Computed values

According to HSE06, the arsenic vacancy near the interface between HfO$_2$ and In-terminated InAs(001) (5.0 Å into the InAs from interface 1, the upper cation-terminated (001) face of InAs against HfO2, at a site bonded to 4 In) (remark: one site in one model; this method missed its lab check) has a thermodynamic charge transition level ε(+3/+1) referenced to the InAs valence band maximum of 0.03 eV, a trap depth below the InAs conduction band edge, +3/+1 transition of 0.21 eV, a +3/+1 trap level above the valence band edge of amorphous HfO$_2$ of 2.55 eV and a depth of the (+3/+1) defect level below the conduction band edge of amorphous HfO$_2$ of 3.00 eV.